{"compound": "reaction Ti(NH3)CpCl2* → Ti(NH3)CpCl* + Cl* on N/Ti-terminated TiN(100)", "method": "harmonic transition-state theory on optB88-vdW//rev-vdW-DF2", "remark": "the same calculation in rev-vdW-DF2 missed its lab check on barriers; a lower minimum than the products' lies just after the saddle", "log10 of the backward rate constant in s⁻¹ (300 °C, per site at unit coverages)": 9.8}
{"compound": "a Si vacancy near the interface of nitrided SiO2 on the polar faces of 4H-SiC", "system": "3.8 Å into the 4H-SiC from interface 2, the C face, (000-1), of 4H-SiC against nitrided SiO2, at a site bonded to 4 C", "method": "HSE06", "remark": "one site in one model; the defect moves or rebonds away from this site", "net spin moment (charge state 0) [μB]": 2, "shortest distance across the vacancy, C-C (charge state 0) [Å]": 1.57, "largest Hirshfeld spin of one atom, on C (charge state 0) [μB]": 0.49}
{"compound": "ferroelectric LiTaO3", "space_group": "R3c", "system": "platinum-for-lithium substitution", "method": "DD-RSH-CAM", "remark": "spin-orbit coupling matters here, and is left out; less sure for a partly filled d or f shell", "transition level above valence band (+1/-1) [eV]": 4.33, "transition level below conduction band (+1/-1) [eV]": 2.21}
{"compound": "an antiparallel bilayer of CdI2-type ZnBr2 on HfSe2 in AbC BaC stacking", "system": "sites lettered from the bottom, anions in capitals, strained to a common lattice", "method": "LDA", "remark": "not checked against measurements", "valence band maximum relative to the vacuum above [eV]": -5.470, "conduction band minimum relative to the vacuum above [eV]": -5.228}
{"compound": "F at the coincidence interface of Al(111) with Ti-terminated TiN(111)", "system": "one solute atom per 0.90 nm², matched at 13:12 surface cells, rotated by 16.1°, TiN strained by -1.7% and -1.7%", "method": "PBEsol", "remark": "the same calculation in r2SCAN missed its lab check; an idealized interface, with no sites tried inside the TiN; the conductor would break within itself first; the fracture surfaces are metastable", "Rice-Wang change in the work of separation per solute atom (negative if embrittling) (solute on the TiN fracture surface) [eV]": -2.17}
{"compound": "rocksalt MgO", "system": "defect pair of a nitrogen-for-oxygen substitution and a sodium-for-magnesium substitution, charge -1, spin 1/2, about C4v symmetry, nucleus: Na with 5 O at 2.19 to 2.22 Å and 1 N at 2.21 Å, part of the defect, 2.21 Å from the atom with the most spin", "method": "HSE06", "remark": "the isotropic part lacks core polarization", "isotropic ²³Na hyperfine coupling a [MHz]": 32.0, "axial ²³Na hyperfine coupling b (A∥ = a + 2b) [MHz]": 10.8}
{"compound": "hydrogen-terminated Si0.5Ge0.5(100) (2×1 reconstruction, one hydrogen atom at each end of every dimer)", "system": "those unreacted Ge-H bonds that were held in place (2 per cell) around the step Si-H* + Hf(NMe2)4 → Si-Hf(NMe2)3* + HNMe2, A_cell = 1.2 nm²", "method": "finite-field PBEsol", "remark": "not checked against measurements; one random arrangement of the alloy; each bond is taken as a local mode", "summed infrared intensity of their stretches (before the step, field normal to the surface) [km/mol]": 49}
{"compound": "monoclinic As2Se3", "space_group": "P21/c", "system": "Cd on As's site, on the 4e site with 3 Se neighbours at a mean 2.42 Å", "method": "HSE06", "distance from the Cd atom to its nearest neighbour, Se (charge +3) [Å]": 2.65, "displacement of the Cd atom from the lattice site (charge +3) [Å]": 2.31, "distance from the Cd atom to its nearest neighbour, Se (charge +1) [Å]": 2.58, "displacement of the Cd atom from the lattice site (charge +1) [Å]": 1.40, "distance from the Cd atom to its nearest neighbour, Se (charge -1) [Å]": 2.58, "displacement of the Cd atom from the lattice site (charge -1) [Å]": 0.33}
{"compound": "HfZrO4", "space_group": "Pc", "system": "defect pair of a fluorine-for-oxygen substitution and a tungsten-for-hafnium substitution, polar orthorhombic phase, Hf and Zr in alternate (001) planes, charge 0, spin 3/2, on the O site with 2 Hf and 1 Zr at a mean 2.11 Å, about C1 symmetry, nucleus: Zr with 7 O at 2.04 to 2.25 Å, 3.35 Å from the atom with the most spin", "method": "DD-PBE0 on HSE06 geometries", "remark": "not checked against measurements", "quadrupole coupling eQVzz/h of ⁹¹Zr [MHz]": 15.7}
{"compound": "RuSi", "space_group": "Pm-3m", "system": "beryllium-for-ruthenium substitution", "method": "PBEsol on r²SCAN geometries", "remark": "not checked against measurements", "solution energy (against bulk Be and bulk Ru) [eV]": 2.76}
{"compound": "cubic SrTiO3", "space_group": "Pm-3m", "system": "Se on O's site, with the pure elements as reservoirs", "method": "rev-vdW-DF2 with HSE06 band edges", "remark": "not checked against measurements", "formation energy with Fermi level in mid gap [eV]": 5.99, "most stable charge with Fermi level in mid gap [e]": 0.00}
{"compound": "bare anatase TiO2(101)", "system": "Cl atom (bonded to Cl, and to Ti of the surface) of intact adsorbed Cl2, coverage 0.86 per nm²", "method": "PBEsol ΔSCF on r²SCAN+rVV10 geometries", "remark": "its lab check passed, but had no case like this; less sure, as electrons probably drifted into a level that the hole pulls down", "core-level Cl 2p3/2 binding energy (from the vacuum level of the adsorbate-free surface, calibrated to one measured line) [eV]": 206.68}
{"compound": "3C-SiC", "space_group": "F-43m", "system": "defect pair of an aluminum-for-silicon substitution and a boron-for-carbon substitution, 3C polytype, charge -1, spin 1/2, about C3v symmetry, nucleus: Al with 3 C at 1.96 Å and 1 B at 2.13 Å, part of the defect, 2.13 Å from the atom with the most spin", "method": "PBEsol on HSE06 geometries", "remark": "the isotropic part lacks core polarization", "isotropic ²⁷Al hyperfine coupling a [MHz]": 63.3, "axial ²⁷Al hyperfine coupling b (A∥ = a + 2b) [MHz]": 25.2}
{"compound": "β-Si3N4(0001) with NH2 and NH coverages of 6.0 and 6.0 nm⁻²", "system": "band of the antisymmetric deformation of CH3 bonded to C (mixed with the antisymmetric deformation of CH3 bonded to N; 12 modes per cell) at the reacting site after the step N-H* + Mo(NtBu)2(NMe2)2 → N-Mo(NtBu)2(NMe2)* + HNMe2, A_cell = 1.5 nm²", "method": "r²SCAN+rVV10", "remark": "such values missed their lab check in r2SCAN+rVV10; the product may have lower forms", "harmonic wavenumber (intensity-weighted mean) [cm-1]": 1479, "harmonic wavenumber with D in place of H [cm-1]": 1061}
{"compound": "InGaZnO4", "space_group": "P2/m", "system": "Ga on Zn's site next to interstitial O, with its cations ordered, net spin 1 μB at charge 0 and 0 μB at charge -1", "method": "HISS", "remark": "one charge is never the lowest (negative U); such values missed their lab check", "vertical photoionization energy (electron release from charge -1) [eV]": 3.34, "vertical emission energy if radiative (hole capture at charge -1) [eV]": 0.71}
{"compound": "hydroxylated monoclinic HfO2(-111) with terminal and bridging OH densities of 2.3 and 2.3 nm⁻² respectively", "system": "band of the symmetric S-O stretch of O bonded to Hf and S (mixed with the skeletal bend at S bonded to C and three O; one mode per cell) at the reacting site after the step OH* + MeSO3H → O3SMe* + H2O, A_cell = 1.3 nm²", "method": "rev-vdW-DF2", "remark": "not checked against measurements; the product may have lower forms", "infrared intensity (per cell, field normal to the surface) [km/mol]": 170}